Calculated properties

Formula, Symmetry, Method, Result
Rb2CdCl2Br2, "I4/mmm, tetragonal", WC, VRH shear modulus G 6.72 GPa; isotropic Young's modulus in the Voigt–Reuss–Hill (VRH) scheme 17.90 GPa; elastic stiffness constant C11 40.12 GPa; elastic stiffness constant C12 6.71 GPa; elastic stiffness constant C13 8.89 GPa
Cd4SnS5, "I4/mmm, tetragonal", PET-OMAD-S (machine-learned potential), VRH shear modulus G 31.69 GPa; isotropic Young's modulus in the Voigt–Reuss–Hill (VRH) scheme 82.94 GPa; elastic stiffness constant C11 110.3 GPa; elastic stiffness constant C12 59.25 GPa; elastic stiffness constant C13 44.71 GPa; elastic stiffness constant C33 132.2 GPa
Li3YAs2, "P-3m1, trigonal", PET-MAD-S 1.6 (machine-learned potential), VRH shear modulus G 43.78 GPa; isotropic Young's modulus in the Voigt–Reuss–Hill (VRH) scheme 104.1 GPa; elastic stiffness constant C11 124.0 GPa; elastic stiffness constant C12 27.48 GPa; elastic stiffness constant C13 21.82 GPa; elastic stiffness constant C33 113.0 GPa
MgZnTiSnO6, "R3, rhombohedral", rigid-ion Morse (force field), VRH shear modulus G 68.45 GPa; isotropic Young's modulus in the Voigt–Reuss–Hill (VRH) scheme 178.7 GPa; elastic stiffness constant C11 306.3 GPa; elastic stiffness constant C12 120.6 GPa; elastic stiffness constant C13 76.75 GPa; elastic stiffness constant C33 238.8 GPa
ScPdGa5, P4/mmm, PET-OMat-S (machine-learned potential), VRH shear modulus G 32.78 GPa; isotropic Young's modulus in the Voigt–Reuss–Hill (VRH) scheme 86.50 GPa; elastic stiffness constant C11 135.2 GPa; elastic stiffness constant C12 34.96 GPa; elastic stiffness constant C13 60.03 GPa; elastic stiffness constant C33 142.6 GPa
VW3, P4/mmm, MACE-MPA-0 (machine-learned potential), VRH shear modulus G 120.9 GPa; isotropic Young's modulus in the Voigt–Reuss–Hill (VRH) scheme 324.3 GPa; elastic stiffness constant C11 488.3 GPa; elastic stiffness constant C12 279.9 GPa; elastic stiffness constant C13 239.9 GPa; elastic stiffness constant C33 564.4 GPa
Mn2AuGe, P4/mmm, PET-OMat-S (machine-learned potential), VRH shear modulus G 35.20 GPa; isotropic Young's modulus in the Voigt–Reuss–Hill (VRH) scheme 91.19 GPa; elastic stiffness constant C11 94.23 GPa; elastic stiffness constant C12 56.99 GPa; elastic stiffness constant C13 60.74 GPa; elastic stiffness constant C33 133.2 GPa
ordered Hf0.25Zr0.75O2, "P1, triclinic", MACE-MPA-0 (machine-learned potential), "VRH shear modulus G 80.75 GPa; isotropic Young's modulus in the Voigt–Reuss–Hill (VRH) scheme 212.4 GPa; maximum phonon frequency at Γ (simulation cell) 692.8 1/cm; E_mix (ref. HfO2 and ZrO2, both P21/c) 1.078 meV/atom; νH 0.315; polycrystalline longitudinal elastic wave velocity vl 6.735 km/s"